crystal	system	functional	remark	result
amorphous In-Ga oxide (In:Ga = 1:2)	O atom (neighbours Ga at 1.85 Å (which has 4 O), Ga at 1.90 Å (3 O), Ga at 1.93 Å (4 O); 2.2 Å from the defect) at an O vacancy (charge 0; the missing O was bonded to 4 Ga; nearest metals Ga at 1.8 Å, Ga at 2.1 Å, Ga at 2.3 Å, Ga at 2.3 Å and Ga at 3.2 Å), 1 eV broadening, energy scale calibrated to ZnO's measured peak	r²SCAN with a full core hole	such values missed their lab check; a learned potential made the glass	photon energy at which the O K-edge absorption cross section first reaches 0.25 Mb 532.72 eV; centre of gravity of the oxygen K-edge X-ray absorption spectrum over 528–548 eV 538.69 eV; E$_{peak}$ (O K-edge XAS, peak 1 of 2) 534.7 eV; O K-edge XAS peak position (peak 2 of 2) 541.8 eV
a-InGaZnO$_{4}$ obtained at a quenching rate of 3 K ps⁻¹	O atom (neighbours Zn at 1.87 Å (which has 4 O), Ga at 1.93 Å (5 O), In at 2.09 Å (5 O)), pristine, quenched model 5, 1 eV broadening, energies calibrated against the measured ZnO peak	r²SCAN with a full core hole	such values missed their lab check; a learned potential made the glass	photon energy at which the O K-edge absorption cross section first reaches 0.25 Mb 531.28 eV; centre of gravity of the oxygen K-edge X-ray absorption spectrum over 528–548 eV 538.87 eV; E$_{peak}$ (O K-edge XAS, peak 1 of 4) 534.7 eV; O K-edge XAS peak position (peak 2 of 4) 539.7 eV; energy of the 3rd of 4 absorption maxima at the oxygen K edge 544.1 eV; O K-edge XAS peak position (4th of 4 peaks) 546.3 eV
amorphous In-Ga-Zn oxide (In:Ga:Zn = 1:4:1)	O atom (neighbours Ga at 1.84 Å (which has 4 O), Ga at 1.95 Å (5 O), Ga at 2.06 Å (5 O); 3.13 Å from the defect) at an O vacancy (charge 0; the missing O was bonded to 1 In, 1 Ga and 1 Zn; nearest metals Ga at 1.5 Å, In at 1.6 Å, Zn at 2.2 Å, Ga at 3.3 Å and Ga at 3.6 Å), 1 eV broadening, energy scale calibrated to ZnO's measured peak	r²SCAN with a full core hole	such values missed their lab check; a learned potential made the glass	photon energy at which the O K-edge absorption cross section first reaches 0.25 Mb 532.41 eV; centre of gravity of the oxygen K-edge X-ray absorption spectrum over 528–548 eV 538.62 eV; E$_{peak}$ (O K-edge XAS, peak 1 of 4) 534.5 eV; O K-edge XAS peak position (peak 2 of 4) 537.6 eV; energy of the 3rd of 4 absorption maxima at the oxygen K edge 540.9 eV; O K-edge XAS peak position (4th of 4 peaks) 543.8 eV
amorphous Ga-Zn oxide (Ga:Zn = 2:1)	O atom (neighbours Ga at 1.84 Å (which has 4 O), Ga at 1.95 Å (3 O), Zn at 2.03 Å (4 O), Zn at 2.38 Å (5 O); 3.26 Å from the defect) at an O vacancy (charge 0; the missing O was bonded to 2 Ga and 1 Zn; nearest metals Ga at 1.5 Å, Ga at 1.5 Å, Zn at 2.3 Å, Ga at 2.9 Å and Ga at 3.3 Å), 1 eV broadening, energy scale calibrated to ZnO's measured peak	LAK with a full core hole on r²SCAN geometries	such values missed their lab check; a learned potential made the glass	photon energy at which the O K-edge absorption cross section first reaches 0.25 Mb 532.37 eV; centre of gravity of the oxygen K-edge X-ray absorption spectrum over 528–548 eV 538.56 eV; E$_{peak}$ (O K-edge XAS, peak 1 of 2) 534.0 eV; O K-edge XAS peak position (peak 2 of 2) 538.2 eV